Within r²SCAN+rVV10//rev-vdW-DF2, CH3CH2CH2CH2* → CH3CH2CHCH2* + H* on Ir(100) (remark: not checked against measurements) is found to have a ΔEr (each adsorbed species calculated separately) of -0.71 eV.